r2SCAN predicts that substitutional osmium on the niobium site (Os$_{Nb}$) in B$_{2}$Nb (P6/mmm, hexagonal) has a net Bader charge of osmium of -0.09 e, an atomic magnetic moment of osmium of 0 μ_B, a relaxation volume ΔV$_{rel}$ of 1.0 Å^3 and a shortest Os-B interatomic distance of 2.18 Å.
r2SCAN predicts that vacancy-mediated migration of osmium in NbSi$_{2}$ (P6$_{2}$22, hexagonal) (replacing niobium, with a niobium-site vacancy as its partner) has a Bader charge on Os in the most stable configuration of -1.08 e, a μ(Os) in the lowest-energy state of 0 μ_B, a ground-state relaxation volume of -11.5 Å^3, a minimum Os-Si distance in the ground state of 2.56 Å and a minimum Os-Nb distance in the ground state of 3.21 Å.